[hybrid DFT (HSE06)] zinc blende InP [F4̄3m, cubic], Ag atom occupying an In lattice site, total magnetization (μB): 2 for q = 0, 1 for q = -1: transition level above valence band (0/-1) = 0.34 eV, transition level below conduction band (0/-1) = 1.01 eV
[r2SCAN on r2SCAN+rVV10 geometries] amorphous La₂Si₂O₇ network, one Kr atom, at one cell's bottleneck, in a ring of 5 La and 5 O atoms, centred 1.63 Å from the nearest atom of the undisturbed glass, closest contact Kr to O 2.67 Å (remark: not checked against measurements; a learned potential made the glass; bonds of the glass change; a lower path may be missing; the top is approximate, as no saddle converged): barrier to permeation (highest point of the easiest path through the glass, relative to the free gas) = 3.76 eV, barrier to diffusion (highest point of the easiest path through the glass, relative to the lowest site) = 3.43 eV
[HISS] single Cl-for-O substitution in an amorphous oxide with cation composition In:Ga:Zn = 2:1:2 (remark: a learned potential made the glass; not checked against measurements; some of the neutral vacancies are shallow in r2SCAN, and may ionise in a larger cell): standard deviation over sites of the Fermi level, counted upwards from the conduction band minimum, at which the ion takes two electrons and parts into a neutral O vacancy and a distant ion (charge +1) = 0.33 eV
[HSE06 on r2SCAN geometries] Ge [Fd-3m], ordered alloy with Al on 1 of 16 Ge sites, neutral Ge15Al cell of symmetry F-43m, in shear on (111) along [11-2], other stresses relaxed (remark: not checked against measurements; a rough estimate, from a coarse k-mesh; earlier instabilities weren't tested): ideal shear strength (estimated at r2SCAN's peak strain) = 6.07 GPa
[RPBE//r2SCAN+rVV10] H-covered Si(001)-2×1, strained by −1.5% in its plane, neutral Pb atom on Si's site, 2.29 nm² cell (remark: r2SCAN+rVV10 missed its lab check): segregation energy from the ninth atomic layer to the sixth atomic layer (negative if favourable) = -0.02 eV
[RPBE//rev-vdW-DF2] reaction MoH2Cp2* → MoHCp2* + H* on Mo(110) precovered with 11.4 O per nm², slab cell with a surface area of 1.75 nm² (remark: an adsorbate's ring lies on the surface, and has nearly left its metal; the layer has a lower arrangement that the search missed; the barrier may be far too high, as the path may not begin at the reactant's lowest pose; the layer rearranges into a higher form than its reference, and a lower one may exist; only an estimate, as no saddle converged; the reactant is unbound in this method, so this means little): activation barrier from the adsorbed reactant = 0.89 eV
[DFT (r2SCAN)] an O vacancy near the interface of amorphous HfO2 on amorphous Al2O3, 1.9 Å into the amorphous HfO2 from interface 1, at a site bonded to 3 Hf (remark: one site in one model; one charge is only metastable; the glass itself may hold the carrier; the defect moves or rebonds away from this site; a lower structure may be missing; the same calculation in HSE06 missed its lab check): transition level above valence band of amorphous HfO2 (+2/+1) = 4.67 eV
[LAK on r2SCAN geometries] amorphous In-Ga-Zn oxide (In:Ga:Zn = 2:1:1), O atom (bonded to 1 In, 1 Ga and 1 Zn; 2.87 Å from the defect) at interstitial H (charge +1; as a hydroxyl; nearest metals Zn at 2.5 Å, In at 2.6 Å, Zn at 2.7 Å, Ga at 2.9 Å and Zn at 2.9 Å) (remark: such values missed their lab check; a learned potential made the glass; includes a lasting rearrangement of the glass): quadrupole coupling C_Q of ¹⁷O = 3.96 MHz